DFT results

1. Sn(PF$_6$)F (space group P1, no. 1): r²SCAN+rVV10 and r²SCAN (remark: signs depend on the cell's orientation) e31 coefficient 0.12 C m⁻², e32 coefficient 0.08 C m⁻², e33 coefficient 0.03 C m⁻², e34 coefficient -0.03 C m⁻², e35 coefficient 0.21 C m⁻², e36 coefficient -0.01 C m⁻²
2. La$_4$Bi$_2$O$_9$ (space group P1, no. 1): r2SCAN (remark: signs depend on the cell's orientation) e21 coefficient 0.00 C m⁻², e22 coefficient -0.55 C m⁻², e23 coefficient 0.09 C m⁻², e24 coefficient 0.32 C m⁻², e25 coefficient 0.63 C m⁻², e26 coefficient -0.45 C m⁻²
3. Wadsley–Roth Nb$_{12}$WO$_{33}$: r2SCAN (remark: signs depend on the cell's orientation) e14 coefficient -0.05 C m⁻², e16 coefficient -0.07 C m⁻², e21 coefficient 0.27 C m⁻², e22 coefficient -1.50 C m⁻², e23 coefficient 0.11 C m⁻², e25 coefficient -0.14 C m⁻²
4. Cu2InAlS4 (space group I-4): r2SCAN (remark: signs depend on the cell's orientation) e14 coefficient -0.22 C m⁻², e15 coefficient 0.01 C m⁻², e31 coefficient -0.01 C m⁻², e36 coefficient -0.26 C m⁻²
5. ordered Mg$_{0.5}$Cd$_{0.5}$Te (space group P3m1, no. 156): r²SCAN+rVV10 and r²SCAN (remark: signs depend on the cell's orientation) e15 coefficient 0.09 C m⁻², e22 coefficient 0.01 C m⁻², e31 coefficient 0.11 C m⁻², e33 coefficient -0.20 C m⁻²
6. Ba$_3$ZnTiWO$_9$ (space group P6$_3$mc, no. 186): r2SCAN (remark: signs depend on the cell's orientation) e15 coefficient -0.28 C m⁻², e31 coefficient -0.28 C m⁻², e33 coefficient 0.02 C m⁻²
7. KVP$_2$S$_7$ (space group C2, no. 5): r²SCAN and HSE06 (remark: signs depend on the cell's orientation) e14 coefficient -0.04 C m⁻², e16 coefficient 0.43 C m⁻², e21 coefficient -0.07 C m⁻², e22 coefficient 0.13 C m⁻², e23 coefficient -0.09 C m⁻², e25 coefficient -0.01 C m⁻²
8. Ga$_5$P$_3$Te$_2$S (space group Pmm2, no. 25): r2SCAN (remark: signs depend on the cell's orientation) e15 coefficient 0.21 C m⁻², e24 coefficient 0.20 C m⁻², e31 coefficient 0.19 C m⁻², e32 coefficient 0.03 C m⁻², e33 coefficient 0.09 C m⁻²
9. Ga$_5$P$_3$Se$_3$ (space group Pmm2, no. 25): r2SCAN (remark: signs depend on the cell's orientation) e15 coefficient 0.21 C m⁻², e24 coefficient 0.14 C m⁻², e31 coefficient 0.14 C m⁻², e32 coefficient 0.06 C m⁻², e33 coefficient 0.04 C m⁻²
10. ZnSe (space group R3m, no. 160): r2SCAN (remark: signs depend on the cell's orientation) e15 coefficient -0.03 C m⁻², e22 coefficient 0.00 C m⁻², e31 coefficient -0.05 C m⁻², e33 coefficient 0.01 C m⁻²
11. AgIn5S8 (space group F-43m): r2SCAN (remark: signs depend on the cell's orientation) e14 coefficient -0.14 C m⁻²
12. CdBeO2 (space group Pna21): r2SCAN (remark: signs depend on the cell's orientation) e15 coefficient -0.60 C m⁻², e24 coefficient -0.46 C m⁻², e31 coefficient -0.46 C m⁻², e32 coefficient -0.78 C m⁻², e33 coefficient 1.14 C m⁻²
13. CuNi$_2$TeO$_6$ (space group P1, no. 1): r²SCAN+U and HSE06 (remark: signs depend on the cell's orientation) e21 coefficient 0.03 C m⁻², e22 coefficient -0.17 C m⁻², e23 coefficient -0.15 C m⁻², e24 coefficient 0.02 C m⁻², e25 coefficient -0.08 C m⁻², e26 coefficient -0.02 C m⁻²
14. RbHSeO$_4$ (space group P1, no. 1): r2SCAN (remark: signs depend on the cell's orientation) e21 coefficient 0.05 C m⁻², e22 coefficient 0.11 C m⁻², e23 coefficient 0.00 C m⁻², e24 coefficient 0.00 C m⁻², e25 coefficient -0.10 C m⁻², e26 coefficient 0.00 C m⁻²
15. Na$_5$Y$_4$Si$_4$O$_{16}$F (space group I$\bar{4}$, no. 82): r2SCAN (remark: signs depend on the cell's orientation) e14 coefficient -0.07 C m⁻², e15 coefficient -0.02 C m⁻², e31 coefficient -0.26 C m⁻², e36 coefficient -0.13 C m⁻²
16. Rb$_3$BiO$_3$ (space group P2$_1$3, no. 198): r2SCAN (remark: signs depend on the cell's orientation) e14 coefficient 0.10 C m⁻²
17. rhombohedral Ca2CoWO6 (space group R3): r²SCAN+U and HSE06 (remark: signs depend on the cell's orientation) e11 coefficient -0.03 C m⁻², e14 coefficient -0.04 C m⁻², e15 coefficient 0.42 C m⁻², e22 coefficient 0.05 C m⁻², e31 coefficient 0.45 C m⁻², e33 coefficient 4.63 C m⁻²
18. BiZnO3 (space group R3): r2SCAN (remark: signs depend on the cell's orientation) e11 coefficient -0.16 C m⁻², e14 coefficient 0.29 C m⁻², e15 coefficient -0.49 C m⁻², e22 coefficient 0.12 C m⁻², e31 coefficient -1.42 C m⁻², e33 coefficient -0.82 C m⁻²
19. NbV$_2$O$_6$ (space group P1, no. 1): r²SCAN+U and HSE06 (remark: signs depend on the cell's orientation) e21 coefficient 0.27 C m⁻², e22 coefficient -0.49 C m⁻², e23 coefficient -0.85 C m⁻², e24 coefficient -0.19 C m⁻², e25 coefficient 0.02 C m⁻², e26 coefficient -0.31 C m⁻²
20. BiScTe$_3$ (space group R3m, no. 160): r²SCAN+rVV10 and r²SCAN (remark: signs depend on the cell's orientation) e15 coefficient -0.46 C m⁻², e22 coefficient -0.63 C m⁻², e31 coefficient -0.52 C m⁻², e33 coefficient -0.95 C m⁻²
21. BeCN$_2$ (space group I$\bar{4}$m2, no. 119): r2SCAN (remark: signs depend on the cell's orientation) e15 coefficient -0.06 C m⁻², e31 coefficient 0.45 C m⁻²
22. BaAl4O7 (space group Pmn21): r2SCAN (remark: signs depend on the cell's orientation) e15 coefficient 0.15 C m⁻², e24 coefficient 0.42 C m⁻², e31 coefficient 0.38 C m⁻², e32 coefficient 0.26 C m⁻², e33 coefficient 1.80 C m⁻²
23. MgZnCo$_4$S$_8$ (space group F$\bar{4}$3m, no. 216): r2SCAN (remark: signs depend on the cell's orientation) e14 coefficient -0.17 C m⁻²
24. Cu3TaSe3S (space group R3m): r2SCAN (remark: signs depend on the cell's orientation) e15 coefficient 0.06 C m⁻², e22 coefficient 0.08 C m⁻², e31 coefficient 0.06 C m⁻², e33 coefficient -0.16 C m⁻²
25. Ba$_2$(TeO$_2$)(TeO$_3$) (space group Pm, no. 6): r2SCAN (remark: signs depend on the cell's orientation) e11 coefficient -0.62 C m⁻², e12 coefficient -0.05 C m⁻², e13 coefficient 0.00 C m⁻², e15 coefficient -0.05 C m⁻², e24 coefficient 0.30 C m⁻², e26 coefficient -0.56 C m⁻²
26. AgAuCr$_2$Se$_4$ (space group P$\bar{6}$m2, no. 187): r²SCAN and PBEsol+U (remark: signs depend on the cell's orientation) e22 coefficient 0.03 C m⁻²
27. NiGaCrO$_4$ (space group P4$_1$22, no. 91): r²SCAN+U and HSE06 (remark: signs depend on the cell's orientation) e14 coefficient 0.01 C m⁻²
28. benitoite-type BaTiGe$_3$O$_9$: r2SCAN (remark: signs depend on the cell's orientation) e22 coefficient -0.11 C m⁻²
29. Ca2InAlO5 (space group Cmc21): r2SCAN (remark: signs depend on the cell's orientation) e15 coefficient 0.23 C m⁻², e24 coefficient 0.36 C m⁻², e31 coefficient 0.28 C m⁻², e32 coefficient 0.20 C m⁻², e33 coefficient 0.98 C m⁻²
30. Ag2In2TeS3 (space group C2): r²SCAN+rVV10 and r²SCAN (remark: signs depend on the cell's orientation) e34 coefficient 0.25 C m⁻², e36 coefficient 0.17 C m⁻²
31. Y$_2$Ag$_2$Te$_3$S (space group Cm, no. 8): r²SCAN+rVV10 and r²SCAN (remark: signs depend on the cell's orientation) e11 coefficient 0.28 C m⁻², e12 coefficient -0.02 C m⁻², e13 coefficient -0.08 C m⁻², e15 coefficient -0.12 C m⁻², e24 coefficient -0.10 C m⁻², e26 coefficient -0.10 C m⁻²
32. PdVO$_4$ (space group I4$_1$md, no. 109): r²SCAN+U and HSE06 (remark: signs depend on the cell's orientation) e15 coefficient 0.13 C m⁻², e31 coefficient -0.34 C m⁻², e33 coefficient 0.48 C m⁻²